Simulation summary

With scalar-relativistic PBE0, we obtain for a two-atom system of uncharged S and Ti in free space (lowest-lying state found, central collision (b = 0), energy in the centre-of-mass frame) (remark: not checked against measurements) a classical turning point at 1000 eV of 0.4566 Å and a classical turning point at 3000 eV of 0.2985 Å.
With scalar-relativistic MP2, we obtain for a two-atom system of uncharged Ti and Ta in free space (lowest-lying state found, central collision (b = 0), energy in the centre-of-mass frame) (remark: not checked against measurements; lacks spin-orbit coupling, which matters here; less sure, as one determinant describes the pair poorly; far from CCSD(T), as second order isn't enough) a classical turning point at 1 eV of 1.567 Å and a classical turning point at 3 eV of 1.527 Å.